First-principles data

- Al4As2PSb [Cm]: DFT-PBEsol a 13.48 angstrom, lattice parameter b 4.063 angstrom, lattice parameter c 7.039 angstrom, D_calc 3.591 g/cm^3, mean nearest-neighbour distance 2.440 angstrom, lattice angle β of the conventional cell 100.0 degrees
- Ca2GeHfO6 [Fm-3m]: MACE-MPA-0 (machine-learned potential) bulk modulus B0 171 GPa
- Br3Cl3Ru2 [Amm2], neutral vacant Cl site (Va_{Cl}) (site 1 of 2), 32-site supercell: rVV10 average outward displacement of the defect's nearest neighbors 0.079 angstrom, largest host-atom relaxation distance 0.167 angstrom
- Ge2Nb4SiSn3 [Imm2]: RPBE near-Fermi-level density of states (DOS, window half-width ≈ 0.4 eV) 0.668 states/eV per atom
- 1T-SnSe2 [P-3m1]: PBE+D3(BJ) a 3.840 angstrom, lattice parameter c 6.010 angstrom, D_calc 5.985 g/cm^3, mean nearest-neighbour distance 2.730 angstrom, average spacing between neighboring layers 6.010 angstrom [experiment: a = 3.811 Å (CdI2 type (C6)), density = 6.01 g/cm³ (trigonal)]
- Na4TiSnO6 [C2]: r2SCAN+D3(BJ) (remark: doubtful: it includes the strain energy of another functional's geometry) formation energy referenced to the C2/c phases of Na2TiO3 and Na2SnO3 23.07 meV atom⁻¹
- In4AlP5 [R3m]: PET-MAD-S 1.6 (machine-learned potential) bulk modulus B0 67 GPa
- GeLi [I4_1/a], (110) facet, 10.5 Å thick: DFT-PBEsol (remark: doubtful: it includes the strain energy of another functional's geometry) γ_surf 0.6 J/m²
- AsCd2I [R3m], (11-20) facet, 4.5 Å thick: DFT-PBEsol γ_surf 0.2 J/m²
- Bi2Sb2Se3Te3 [C2/m]: PET-MAD-S 1.6+D3(BJ) (machine-learned potential) G_VRH 17.99 GPa, VRH Young's modulus 45.61 GPa
- In2SSe [P-3m1]: HSE06@PBE calculated energy gap 1.2 eV
- Pd2Sn2TiZr [P-4m2], Cu at the Pd position (Cu_{Pd}), with 25% copper: DFT-PBEsol a 4.378 angstrom, lattice parameter c 6.190 angstrom, average bond length at the dopant site (8 nearest neighbors) 2.650 angstrom, volume change per atom -1.630 %
- GeSc2Se2Te2 [R3m]: rVV10 near-Fermi-level density of states (DOS, window half-width ≈ 0.4 eV) 0.233 states/eV per atom
- cubic Laves phase HfV2, Mn at the Hf position (Mn_{Hf}), substituted fraction x = 1/8: SCAN near-Fermi-level density of states (DOS, window half-width ≈ 0.4 eV) 1.754 states/eV per atom
- vacancy-ordered double perovskite Cl6Rb2W: DFT-r2SCAN near-Fermi-level density of states (DOS, window half-width ≈ 0.4 eV) 0.835 states/eV per atom
- 1H-AlCaSi, (11-20) facet, 4.2 Å thick: DFT-PBEsol near-Fermi-level density of states (DOS, window half-width ≈ 0.2 eV) 1.159 states/eV per atom
- Hf2O6PbSr [P4/mmm]: DFT-r2SCAN a 4.112 angstrom, lattice parameter c 8.226 angstrom, D_calc 8.930 g/cm^3, mean nearest-neighbour distance 2.222 angstrom, mean interatomic distance between lead and its 12 nearest neighbouring atoms 2.928 angstrom
- CoCu [R-3m]: DFT-PBEsol near-Fermi-level density of states (DOS, window half-width ≈ 0.2 eV) 0.995 states/eV per atom, Fermi-surface average of vF 3.395 10⁵ m/s, near-EF spin polarization -65.56 %, largest on-site spin moment 1.566 Bohr magnetons
- RuNiSi4 [P4/mmm], Mn substituting for Ru, 1 in 4: DFT-PBE near-Fermi-level density of states (DOS, window half-width ≈ 0.4 eV) 0.416 states/eV per atom, near-EF spin polarization -11.25 %, net magnetic moment of the simulation cell (spin only) 1.239 Bohr magnetons, largest on-site spin moment 1.167 Bohr magnetons
- CSi4 [C2/m], (110) facet, 9.5 Å thick: PET-OMat-S (machine-learned potential) γ_surf 1.0 J/m²
- MgO2Zn [I4_1/amd], (001) facet, 10.6 Å thick: DFT-PBEsol γ_surf 0.9 J/m²
- In2AlAs3 [I-4m2], (100) surface, 8.5 Å film: HSE06@PBE calculated smallest valence-to-conduction band gap at the same k-point 1.565 eV
- C4Ti3W [R-3m], neutral C self-interstitial (C_{i}), 32-site supercell: DFT-PBE near-Fermi-level density of states (DOS, window half-width ≈ 0.4 eV) 0.296 states/eV per atom
- GeP [C2/m], 2D sheet, 1-layer-thick film: PET-OMAD-S+D3(BJ) (machine-learned potential) ΔEf 0.1 eV per atom